Formula & Symmetry & System & Functional & Remark & Result \\
\hline
CrHfN$_3$Nb & C2/m & - & DFT (PBEsol) & not the ground state & longitudinal wave speed c$_L$ in a polycrystal 6.878 km s⁻¹; transverse wave speed c$_T$ in a polycrystalline solid 3.795 km s⁻¹; Θ$_D$ (elastic) 579.4 K \\
(11$\bar{2}$0)-oriented Cl$_4$CuLi$_3$ surface & R3m & 3.8 Å film & HISS & - & valence band maximum below the vacuum level 7.7 eV \\
Cd$_5$S$_6$Zn & Pm & neutral missing Cd atom (VCd) (site 4 of 5), 24-atom cell, from the pure elements & DFT-LDA & doubtful: it includes the strain energy of another functional's geometry & energy of formation 4.2 eV \\
AsPd$_3$ & P1 & neutral missing As atom (VAs), 32-atom cell & r2SCAN meta-GGA & - & average DOS within approximately ±0.4 eV of the Fermi level 0.495 states/eV per atom \\
Co$_2$SiTi & - & film with its surfaces parallel to the (110) planes, about 8 Å thick & SOGGA & doubtful & maximum local spin moment 0.142 μ_B \\
(100)-oriented Cl$_2$CuFK surface & I4/mcm & 3.5 Å film & r2SCAN meta-GGA & - & E$_{surf}$ 0.2 J m-2 \\
AlInMg & P4/nmm & - & HSE12s & - & computed band gap 0.0 eV \\
InPd$_2$Y$_2$ & P4/mbm & Li on the Pd site (LiPd), 1 in 12 & optPBE-vdW & - & ΔE$_{sub}$ 1.7 eV \\
Ti2Bi & I4/mmm & (100) surface, 10.2 Å film & BEEF-vdW & doubtful: it includes the strain energy of another functional's geometry & E$_{surf}$ 1.3 J m-2 \\
As$_2$Au$_2$Cs$_2$KNa & Pm & - & HSE06 hybrid DFT & doubtful: the cell and its end members may not have kept one structure & energy of mixing ΔE$_{mix}$ (reference states: K$_3$NaAu$_2$As$_2$ and Cs$_3$NaAu$_2$As$_2$, both in space group Pm) 12.99 meV/atom \\
Nb2Tl5S4Cl9 & Immm & Sn substituting for Tl (6-fold site), 1 in 10 & MS0 & doubtful: it includes the strain energy of another functional's geometry & ΔE$_{sub}$ 2.0 eV \\
(110)-oriented AlInS$_2$ surface & C2/m & 10.1 Å film & DFT (PBEsol) & - & CBM depth below vacuum 4.4 eV \\
CuO$_6$Pd$_3$ & R3 & neutral H in an interstitial position (H$_{\mathrm{i}}$), 40-atom cell & DFT-LDA & - & average DOS within approximately ±0.4 eV of the Fermi level 0.535 states/eV per atom \\
Cu$_3$Zn & I4/mmm & Li on the Zn site (LiZn), 1 in 9 & r2SCAN+D3(BJ)-ATM & - & average DOS within approximately ±0.4 eV of the Fermi level 0.273 states/eV per atom \\
F$_2$MnS$_6$ & C2/m & - & HSE06+D3 & not the ground state & cell volume per atom 19 Å^3/atom \\
CuNb$_4$RuW$_2$ & R$\bar{3}$m & - & BEEF-vdW & - & average DOS within approximately ±0.4 eV of the Fermi level 0.618 states/eV per atom \\
Fe$_4$LiP$_4$U & Cmmm & - & DFT (PBEsol) & - & formation energy -0.8 eV per atom \\
(100)-oriented AuSi$_2$SrZn surface & I$\bar{4}$m2 & 4.3 Å film & r2SCAN meta-GGA & - & WF 3.5 eV \\
AlAs$_4$In$_5$Sb$_2$ & Pm & - & PET-OMAD-S (machine-learned potential) & - & compression modulus 50 GPa \\
(101)-oriented Al$_2$BaSi$_2$ surface & I4/mmm & 4.0 Å film & r2SCAN meta-GGA & - & valence band maximum below the vacuum level 4.7 eV \\
Ag$_2$STe & Cmc2$_1$ & neutral missing Ag atom (VAg) (next to 3 Ag, 1 S and 2 Te), 32-atom cell, from the pure elements & DFT-LDA & doubtful: it includes the strain energy of another functional's geometry & energy of formation 0.2 eV \\
Sc3S2 & R-3m & neutral Ar interstitial, 35-atom cell & HISS & - & average DOS within approximately ±0.4 eV of the Fermi level 0.408 states/eV per atom \\
RhSn$_2$ & I4/mcm & Ag on the Rh site (AgRh), 1 in 8 & r2SCAN meta-GGA & - & average DOS within approximately ±0.4 eV of the Fermi level 0.365 states/eV per atom \\
AsNb$_4$P$_3$ & Pmm2 & Mo on the Nb site (MoNb) (site 1 of 6), 1 in 16 & HSE06 hybrid DFT & - & computed gap between the highest occupied and lowest unoccupied levels 0.000 eV \\
(110)-oriented Mg$_4$MnPd$_5$ surface & P4/mmm & 4.3 Å film & HSE12s & not the ground state & spin polarisation in the vicinity of the Fermi level -6.07 %; maximum local spin moment 4.633 μ_B \\
BaGaPt & P2$_1$3 & - & PET-OMat-S (machine-learned potential) & - & Voigt–Reuss–Hill shear modulus 14.33 GPa; Hill-averaged Young's modulus 39.32 GPa; stiffness matrix element C11 67.23 GPa; stiffness matrix element C12 43.33 GPa; stiffness matrix element C44 16.18 GPa; ν$_{VRH}$ 0.372 \\
PPd$_2$Sn & Pnma & As on the P site (AsP), 1 in 8 & optB88-vdW & - & average DOS within approximately ±0.4 eV of the Fermi level 0.317 states/eV per atom \\
Fe$_2$GaIn$_3$Se$_8$ & C2 & - & PET-OMat-S (machine-learned potential) & - & transverse wave speed c$_T$ in a polycrystalline solid 1.809 km s⁻¹; Θ$_D$ (elastic) 198.3 K \\
(10$\bar{1}$0)-oriented AlCu$_{11}$ surface & P$\bar{6}$2m & 7.6 Å film & EAM (force field) & - & E$_{surf}$ 1.5 J m-2 \\
Ni3Sn-type InNi$_3$ & - & Ag on the Ni site (AgNi), 16.7% Ag & r2SCAN meta-GGA & - & lattice parameter along the a axis 5.416 Å; unit-cell parameter c 4.288 Å; avg. dopant–NN distance (12 neighbors) 2.682 Å; volume change per atom 6.645 % \\
Ge$_2$P$_2$Sr & R$\bar{3}$m & - & r2SCAN+rVV10 & - & average DOS within approximately ±0.2 eV of the Fermi level 0.045 states/eV per atom \\
Au$_8$Ba$_3$Sn$_3$ & C2/m & - & r2SCAN+SOC & doubtful: it includes the strain energy of another functional's geometry & formation energy -0.6 eV per atom \\